| Crystal | Space group | Theory | Result |
|---|---|---|---|
| monoclinic RbLi3Ga4H4 | Pm | DFT (PBEsol) | formation enthalpy -0.19 eV atom⁻¹ |
| Ti2As | Pnma | r2SCAN meta-GGA | density of states N(E) averaged over approximately EF ± 0.4 eV 0.772 states/eV per atom |